When WCo7 (P-6m2) is calculated with r2SCAN meta-GGA, the rms displacement of W along c at 298 K is 0.062 Å, the r.m.s. amplitude of thermal vibration of W transverse to the c-axis at T = 298 K is 0.056 Å, the rms displacement of Co along c at 298 K is 0.066 Å and the r.m.s. amplitude of thermal vibration of Co transverse to the c-axis at T = 298 K is 0.066 Å.

We ran r²SCAN with spin–orbit coupling on electrons in alpha-Sr2V2O7 (remark: The electrons are so heavy that they may hop rather than move in bands, which the calculation assumes) and found that its Seebeck coefficient at 600 K and a carrier concentration of 1e+18 cm⁻³ is -780 uV/K, its Seebeck coefficient at 600 K and a carrier concentration of 1e+19 cm⁻³ is -581 uV/K, its Seebeck coefficient at 600 K and a carrier concentration of 1e+20 cm⁻³ is -383 uV/K and its Seebeck coefficient at 600 K and a carrier concentration of 1e+21 cm⁻³ is -185 uV/K.